Q: What does hybrid DFT (HSE06) give for Cu on Zn's site next to Na on Zn's site in wurtzite ZnO (P63mc) (charge -1, spin 1/2, about Cs symmetry, nucleus: Cu with 4 O at 1.86 to 2.00 Å, part of the defect and with the most spin) (remark: transition-metal guests' couplings missed their lab check; much of the isotropic part may be the PAW potential's error; the orbital term is left out, and may be large)?
A: The principal ⁶³Cu hyperfine value (smallest in size) is -203 MHz, the principal ⁶³Cu hyperfine value (middle in size) is 308 MHz, the principal ⁶³Cu hyperfine value (largest in size) is -688 MHz and the core-polarization part of the isotropic ⁶³Cu hyperfine coupling is -238 MHz.

Task: estimate the hybrid DFT (HSE06) result for the Lu_{Hf}-Cuᵢ complex in monoclinic hafnium dioxide (charge +1, spin 1/2, about C1 symmetry, nucleus: Cu with 4 O at 1.90 to 1.92 Å and 2 Hf at 2.55 Å, part of the defect and with the most spin) (remark: transition-metal guests' couplings missed their lab check; much of the isotropic part may be the PAW potential's error; the orbital term is left out, and may be large).
Answer: principal ⁶³Cu hyperfine value (smallest in size) -120 MHz, principal ⁶³Cu hyperfine value (middle in size) -122 MHz, principal ⁶³Cu hyperfine value (largest in size) -890 MHz and core-polarization part of the isotropic ⁶³Cu hyperfine coupling -191 MHz